formula	symmetry	method	mean electron mass [electron masses]
Cu2BeSiSe4	I-4	r²SCAN	0.30